Simulation summary

| formula | space group | functional | formation energy [eV/atom] |
|---|---|---|---|
| BaAgAuF12 | #25 | vdW-DF-cx | -1.58 |